compound	space group	functional	average volume per atom [Å^3/atom]
SnGe7	I-42m	GFN1-xTB (tight binding)	25.1